Computed values

| Crystal | Symmetry | System | Functional | Result |
|---|---|---|---|---|
| AgO2Y | P63/mmc | - | MS-PBEl | formation energy from the elements -2.28 eV atom⁻¹ |
| Hg2S3Se3Zn4 | P3m1 | -2% uniaxial deformation along [0001] | Stillinger-Weber (force field) | strain energy 2.556 meV atom⁻¹; applied uniaxial stress (σ > 0 for tension) -1.769 GPa |